1. PdAg7 [Pmm2]: PET-OMAD-S (machine-learned potential) formation enthalpy -0.01 eV per atom
2. Ta2AuPd [Pmmm]: DFT-PBE formation enthalpy -0.17 eV per atom
3. SnGe2SiO8 [#6]: DFT-PBEsol formation enthalpy -1.97 eV per atom
4. V2ScCa4O9 [#42]: PBE+U formation enthalpy -3.09 eV per atom
5. lanthanum lutetium oxide [#156]: DFT-PBE formation enthalpy -3.40 eV per atom
6. SnHfSr2O6 [#12]: TPSS (remark: doubtful: it includes the strain energy of another functional's geometry) formation enthalpy -2.92 eV per atom
7. Co3AsO4F3 [#146]: PBE+U formation enthalpy -1.78 eV per atom
8. AlScY2N4 [#10]: DFT-PBE (remark: doubtful: it includes the strain energy of another functional's geometry) formation enthalpy -1.45 eV per atom